DFT results

r2SCAN meta-GGA run on Ta substituted on the Co sublattice at the Si-terminated CoSi2(111) ‖ N-terminated WC-type TaN(0001) coincidence interface, area per solute 0.86 nm², supercell with 7:12 surface cells, rotation angle 10.9°, in-plane strains in TaN of -2.2% and -2.2% (remark: not checked against measurements; an idealized interface, with no sites tried inside the TaN; may depend strongly on the coverage; a lower structure may exist; the clean interface may be only metastable; the conductor would break within itself first; the fracture surfaces are metastable) finished: free-surface segregation energy from its most stable form, off the lattice sites beside an empty Co site, in bulk CoSi2 (negative if bound) (solute on the TaN fracture surface) = -3.58 eV